Calculated properties

(0001) surface of β-Si3N4 with 6.0 OH and 6.0 NH groups per square nanometre, reaction [C4H12NSi]* + Ru(tmm)(CO)3 → [C4H12NSi]Ru(tmm)(CO)2* + CO (Ru(tmm)(CO)3 = tricarbonyl(trimethylenemethane)ruthenium) at a full inhibitor layer of bis(dimethylamino)dimethylsilane (bound by SiMe2(NMe2)2 + H* → SiC4H12N* + C2H7N; 2.0 per nm²), at a gas pressure of 10 Pa, in a 1.50 nm² simulation cell by transition-state theory on rev-vdW-DF2//r2SCAN+rVV10 (remark: not checked against measurements; an unconfirmed saddle; the slab has a lower form; with estimated vibrations) → base-10 logarithm of the per-site net rate in s⁻¹ at 150 °C, assuming no competing reactions -19.2, base-10 logarithm of the per-site net rate in s⁻¹ at 250 °C, assuming no competing reactions -15.6, base-10 logarithm of the per-site net rate in s⁻¹ at 350 °C, assuming no competing reactions -13.2
a-SiO2 with an OH site density of 4.1 sites/nm², reaction O-[C3H9Si]* + Ru(dmpd)2 → O-Ru(dmpd)* + [C3H9Si]dmpd (Ru(dmpd)2 = bis(2,4-dimethylpentadienyl)ruthenium) at a full inhibitor layer of (dimethylamino)trimethylsilane (bound by SiMe3(NMe2) + H* → SiC3H9* + C2H7N; 2.8 per nm²), at a gas pressure of 10 Pa, in a 1.45 nm² simulation cell by transition-state theory on ωB97M-V//r2SCAN+rVV10 (remark: not checked against measurements; from a constrained structure, not a true saddle; one patch of a glass that a learned potential made; the final products' energy is unknown; the slab has a lower form; with estimated vibrations) → base-10 logarithm of the per-site net rate in s⁻¹ at 150 °C, assuming no competing reactions -48.6, base-10 logarithm of the per-site net rate in s⁻¹ at 250 °C, assuming no competing reactions -39.6, base-10 logarithm of the per-site net rate in s⁻¹ at 350 °C, assuming no competing reactions -33.5
clean ruthenium (0001) surface, reaction [C3H8N]* + Hf(NMe2)4 → NMe2* + [C3H8N]Hf(NMe2)3* (Hf(NMe2)4 = tetrakis(dimethylamido)hafnium) at a full inhibitor layer of trimethylamine (bound by NMe3 → C3H8N* + ½ H2; 3.2 per nm²), at a gas pressure of 10 Pa, in a 1.57 nm² simulation cell by transition-state theory on rev-vdW-DF2//r2SCAN+rVV10 (remark: not checked against measurements; from a constrained structure, not a true saddle; the product can fall back, so it assumes a further step that takes 1 s; the true top may be higher; with estimated vibrations) → base-10 logarithm of the per-site net rate in s⁻¹ at 150 °C, assuming no competing reactions -29.0, base-10 logarithm of the per-site net rate in s⁻¹ at 250 °C, assuming no competing reactions -27.3, base-10 logarithm of the per-site net rate in s⁻¹ at 350 °C, assuming no competing reactions -26.1
a-HfO2 with an OH site density of 6.7 sites/nm², reaction O-H* + Hf(NMe2)4 → O-Hf(NMe2)3* + HNMe2 (Hf(NMe2)4 = tetrakis(dimethylamido)hafnium) at a full inhibitor layer of 2,2,6,6-tetramethyl-3,5-heptanedione (enol) (bound by Hthd + OH* → C11H19O2* + H2O; 1.7 per nm²), at a gas pressure of 10 Pa, in a 1.19 nm² simulation cell by transition-state theory on r2SCAN+rVV10 (remark: not checked against measurements; a surface atom is drawn up, over an unknown barrier; an unconfirmed saddle; one patch of a glass that a learned potential made; with estimated vibrations) → base-10 logarithm of the per-site net rate in s⁻¹ at 150 °C, assuming no competing reactions -20.3, base-10 logarithm of the per-site net rate in s⁻¹ at 250 °C, assuming no competing reactions -17.5, base-10 logarithm of the per-site net rate in s⁻¹ at 350 °C, assuming no competing reactions -15.5
clean tungsten (110) surface, reaction MoCl5 → MoCl5* (between the inhibitors) at a full inhibitor layer of C6H6 (bound by C6H6 → C6H5* + ½ H2; 2.7 per nm²), at a gas pressure of 10 Pa, in a 1.48 nm² simulation cell by transition-state theory on optB88-vdW//r2SCAN+rVV10 (remark: not checked against measurements; each molecule is taken to wait as the bound ion; from a constrained structure, not a true saddle; the adsorbed precursor is ionized, so this holds only at about one per cell; the inhibitors move aside, over an unknown barrier; the product can fall back, so it assumes a further step that takes 1 s; the top may be a constrained point on the way into the layer; with estimated vibrations) → base-10 logarithm of the per-site net rate in s⁻¹ at 250 °C, assuming no competing reactions -4.5, base-10 logarithm of the per-site net rate in s⁻¹ at 400 °C, assuming no competing reactions -2.0, base-10 logarithm of the per-site net rate in s⁻¹ at 550 °C, assuming no competing reactions -3.7
amorphous Ta2O5 with 4.7 OH per nm², reaction O-H* + MoO2Cl2 → O-MoO2Cl* + HCl at a full inhibitor layer of trimethoxy(propyl)silane (bound by Si(nPr)(OMe)3 + H* → SiC5H13O2* + CH4O; 1.6 per nm²), 1.27 nm² cell, gas at 10 Pa by transition-state theory on HSE06-D3(BJ)//r2SCAN+rVV10 (remark: not checked against measurements; one patch of a glass that a learned potential made; the slab has a lower form; with estimated vibrations) → base-10 logarithm of the per-site net rate in s⁻¹ at 250 °C, assuming no competing reactions 3.1, base-10 logarithm of the per-site net rate in s⁻¹ at 400 °C, assuming no competing reactions 2.3, base-10 logarithm of the per-site net rate in s⁻¹ at 550 °C, assuming no competing reactions 1.8
clean copper (111) surface, reaction RuO4 → RuO4* (between the inhibitors) at a full inhibitor layer of butylamine (bound by BuNH2 → C4H10N* + ½ H2; 6.1 per nm²), at a gas pressure of 10 Pa, in a 1.48 nm² simulation cell by transition-state theory on optB88-vdW//r2SCAN+rVV10 (remark: not checked against measurements; from a constrained structure, not a true saddle; the adsorbed precursor is ionized, so this holds only at about one per cell; the top may be a constrained point on the way into the layer; with estimated vibrations) → base-10 logarithm of the per-site net rate in s⁻¹ at 150 °C, assuming no competing reactions -11.1, base-10 logarithm of the per-site net rate in s⁻¹ at 250 °C, assuming no competing reactions -8.9, base-10 logarithm of the per-site net rate in s⁻¹ at 350 °C, assuming no competing reactions -7.3
a-TiO2 with an OH site density of 4.1 sites/nm², reaction O-H* + Ru(EtCp)2 → O-Ru(EtCp)* + EtCpH (Ru(EtCp)2 = bis(ethylcyclopentadienyl)ruthenium) at a full inhibitor layer of bis(dimethylamino)dimethylsilane (bound by SiMe2(NMe2)2 + H* → SiC4H12N* + C2H7N; 2.0 per nm²), less one molecule per cell,, at a gas pressure of 10 Pa, in a 1.46 nm² simulation cell by transition-state theory on r2SCAN+rVV10 (remark: not checked against measurements; from a constrained structure, not a true saddle; one patch of a glass that a learned potential made; with estimated vibrations) → base-10 logarithm of the per-site net rate in s⁻¹ at 150 °C, assuming no competing reactions -13.8, base-10 logarithm of the per-site net rate in s⁻¹ at 250 °C, assuming no competing reactions -10.5, base-10 logarithm of the per-site net rate in s⁻¹ at 350 °C, assuming no competing reactions -8.3
a-Al2O3 with an OH site density of 7.2 sites/nm², reaction [C5H7O2]* + MoCp2H2 → H* + [C5H7O2]MoH(C5H5)2 (MoCp2H2 = bis(cyclopentadienyl)dihydridomolybdenum) at a full inhibitor layer of acetylacetone (enol) (bound by Hacac + OH* → C5H7O2* + H2O; 3.6 per nm²), at a gas pressure of 10 Pa, in a 1.11 nm² simulation cell by transition-state theory on r2SCAN+rVV10 (remark: not checked against measurements; from a constrained structure, not a true saddle; one patch of a glass that a learned potential made; the final products' energy is unknown; the slab has a lower form; with estimated vibrations) → base-10 logarithm of the per-site net rate in s⁻¹ at 150 °C, assuming no competing reactions -97.9, base-10 logarithm of the per-site net rate in s⁻¹ at 250 °C, assuming no competing reactions -79.4, base-10 logarithm of the per-site net rate in s⁻¹ at 350 °C, assuming no competing reactions -66.7
clean molybdenum (110) surface, reaction [C6H5N]H* + Ru(EtCp)2 → [C6H5N]Ru(EtCp)* + EtCpH (Ru(EtCp)2 = bis(ethylcyclopentadienyl)ruthenium) at a full inhibitor layer of aniline (bound by aniline → C6H6N* + ½ H2; 2.6 per nm²), at a gas pressure of 10 Pa, in a 1.54 nm² simulation cell by transition-state theory on optB88-vdW//r2SCAN+rVV10 (remark: not checked against measurements; with estimated vibrations) → base-10 logarithm of the per-site net rate in s⁻¹ at 150 °C, assuming no competing reactions -27.9, base-10 logarithm of the per-site net rate in s⁻¹ at 250 °C, assuming no competing reactions -22.8, base-10 logarithm of the per-site net rate in s⁻¹ at 350 °C, assuming no competing reactions -19.4
native copper oxide modeled as Cu2O(100) with 5.6 bridging OH nm⁻², reaction O-H* + Ru(tmm)(CO)3 → O-Ru(CO)3(tmm·H)* (Ru(tmm)(CO)3 = tricarbonyl(trimethylenemethane)ruthenium) at a full inhibitor layer of butylphosphonic acid (bound by BuPO3H2 + OH* → PC4H10O3* + H2O; 5.6 per nm²), less one molecule per cell,, at a gas pressure of 10 Pa, in a 1.43 nm² simulation cell by transition-state theory on r2SCAN+rVV10 (remark: not checked against measurements; from a constrained structure, not a true saddle; the final products' energy is unknown; the reference layer relaxed to a lower form; with estimated vibrations) → base-10 logarithm of the per-site net rate in s⁻¹ at 150 °C, assuming no competing reactions -53.6, base-10 logarithm of the per-site net rate in s⁻¹ at 250 °C, assuming no competing reactions -43.5, base-10 logarithm of the per-site net rate in s⁻¹ at 350 °C, assuming no competing reactions -36.6
bare TiN(100), reaction [C4H9S]* + Ru(EtCp)(dmpd) → dmpd* + [C4H9S]Ru(EtCp) (Ru(EtCp)(dmpd) = (2,4-dimethylpentadienyl)(ethylcyclopentadienyl)ruthenium) at a full inhibitor layer of butanethiol (bound by BuSH → C4H9S* + ½ H2; 5.6 per nm²), less one molecule per cell,, 1.78 nm² cell, gas at 10 Pa by transition-state theory on rev-vdW-DF2//r2SCAN+rVV10 (remark: not checked against measurements; from a constrained structure, not a true saddle; its electronic state is in doubt; the final products' energy is unknown; the reference layer relaxed to a lower form; with estimated vibrations) → base-10 logarithm of the per-site net rate in s⁻¹ at 150 °C, assuming no competing reactions -68.1, base-10 logarithm of the per-site net rate in s⁻¹ at 250 °C, assuming no competing reactions -55.4, base-10 logarithm of the per-site net rate in s⁻¹ at 350 °C, assuming no competing reactions -46.7